DFT results

Crystal & Space group & System & Method & Remark & Result \\
\hline
hafnium zirconate & Cmmm & P in an interstitial position (P$_{\mathrm{i}}$) & HSE06 & a lower state may be missing; a charge may not be stable; this method missed its lab check on levels & 300 K emission peak width (FWHM) for capture of a VBM hole by the -4 charge state 0.52 eV \\
ferroelectric LN & R3c & Cr in an interstitial position (Cr$_{\mathrm{i}}$) & DD-RSH-CAM & a lower state may be missing; a charge may not be stable; the guest may have taken a host atom's site; this method missed its lab check on levels & PL FWHM (300 K, electron capture, initial charge +4) 0.76 eV \\
m-zirconium oxide & - & B-for-Zr substitution (B$_{\mathrm{Zr}}$) & DD-RSH-CAM & this method missed its lab check on levels & PL FWHM (300 K, electron capture, initial charge 0) 0.78 eV \\
3C-SiC & F-43m & Mo on C's site & HSE06 & - & 300 K emission peak width (FWHM) for capture of a VBM hole by the +1 charge state 0.40 eV \\
β-gallia & C2/m & Pt-for-Ga substitution (Pt$_{\mathrm{Ga}}$), 4i site, CN = 6 (O), mean d = 2.00 Å & DD-RSH-CAM & a lower state may be missing & 300 K emission peak width (FWHM) for capture of a VBM hole by the 0 charge state 0.83 eV \\
α-trisilicon tetranitride & P31c & Be-for-Si substitution (Be$_{\mathrm{Si}}$), 6c Wyckoff site, 4 N neighbors, mean distance 1.73 Å & HSE06 & - & PL FWHM (300 K, electron capture, initial charge -1) 0.69 eV \\
hexagonal La2O3 & P-3m1 & N on O's site, on the 1a site with 6 La + 6 O neighbours at a mean 2.94 Å & DD-RSH-CAM & this method missed its lab check on levels & 300 K emission peak width (FWHM) for capture of a VBM hole by the -1 charge state 0.58 eV \\
rutile (titania) & - & Na in an interstitial position (Na$_{\mathrm{i}}$) & HSE06 & a lower state may be missing; this method missed its lab check on levels & 300 K emission peak width (FWHM) for capture of a VBM hole by the 0 charge state 0.64 eV \\
wurtzite cadmium(II) sulfide & - & As-for-Cd substitution (As$_{\mathrm{Cd}}$) & HSE06 & a charge may not be stable & PL FWHM (300 K, electron capture, initial charge +2) 0.43 eV \\
InAl7N8 & Cm & Fe on In's site, an ordered alloy & HSE06 & this method missed its lab check on levels & 300 K emission peak width (FWHM) for capture of a VBM hole by the -1 charge state 0.59 eV \\
zinc-blende ZnSe & F$\bar{4}$3m & Ta in an interstitial position (Ta$_{\mathrm{i}}$) & DD-RSH-CAM & a lower state may be missing; this method missed its lab check on levels & 300 K emission peak width (FWHM) for capture of a VBM hole by the +1 charge state 0.34 eV \\
zinc-blende GaSb & F-43m & interstitial Ni & HSE06 & an unsure finite-size correction; a lower state may be missing; this method missed its lab check on levels & PL FWHM (300 K, electron capture, initial charge +1) 0.20 eV \\
sinoite (disilicon dinitride oxide) & - & Ta-for-Si substitution (Ta$_{\mathrm{Si}}$) & HSE06 & this method missed its lab check on levels & 300 K emission peak width (FWHM) for capture of a VBM hole by the 0 charge state 0.74 eV \\
ZnInGaO4 & R3m & Na on Zn's site & HSE06 & a lower state may be missing; not checked against measurements & PL FWHM (300 K, electron capture, initial charge 0) 0.64 eV \\
B-niobia & - & Ru in an interstitial position (Ru$_{\mathrm{i}}$) & HSE06 & a lower state may be missing; this method missed its lab check on levels & PL FWHM (300 K, electron capture, initial charge +4) 0.62 eV \\
zinc-blende aluminium phosphide & F$\bar{4}$3m & Ru-for-Al substitution (Ru$_{\mathrm{Al}}$) & DD-RSH-CAM & - & PL FWHM (300 K, electron capture, initial charge +1) 0.30 eV \\
cubic strontium titanium oxide & - & Ta in an interstitial position (Ta$_{\mathrm{i}}$) & DD-RSH-CAM & a lower state may be missing; an unsure finite-size correction; a charge may not be stable; this method missed its lab check on levels & 300 K emission peak width (FWHM) for capture of a VBM hole by the +4 charge state 0.80 eV \\
Al$_7$BN$_8$ & Cm & vanadium-for-Al substitution, ordered alloy, Wyckoff position 4b, coordinated by 4 N at an average distance of 1.90 Å & DD-RSH-CAM & a charge may not be stable; this method missed its lab check on levels & PL FWHM (300 K, electron capture, initial charge +1) 0.73 eV \\
cristobalite-like germanium(IV) selenide & I$\bar{4}$2d & Fe-for-Ge substitution (Fe$_{\mathrm{Ge}}$) & DD-RSH-CAM & this method missed its lab check on levels & 300 K emission peak width (FWHM) for capture of a VBM hole by the -2 charge state 0.28 eV \\
2H-tungsten(IV) selenide & - & B-for-Se substitution (B$_{\mathrm{Se}}$) & DD-RSH-CAM & - & PL FWHM (300 K, electron capture, initial charge 0) 0.19 eV \\
hafnon (hafnium orthosilicate) & - & Mo-for-Si substitution (Mo$_{\mathrm{Si}}$) & DD-RSH-CAM & - & PL FWHM (300 K, electron capture, initial charge +1) 0.85 eV \\
rutile MgF2 & P42/mnm & interstitial Cu & HSE06 & a lower state may be missing; this method missed its lab check on levels & PL FWHM (300 K, electron capture, initial charge +2) 0.97 eV \\
boron nitride & F$\bar{4}$3m & P-for-B substitution (P$_{\mathrm{B}}$) & DD-RSH-CAM & a charge may not be stable & 300 K emission peak width (FWHM) for capture of a VBM hole by the +1 charge state 0.94 eV \\
cubic Sc2O3 & Ia-3 & interstitial Cu & DD-RSH-CAM & a lower state may be missing; this method missed its lab check on levels & PL FWHM (300 K, electron capture, initial charge +2) 0.81 eV \\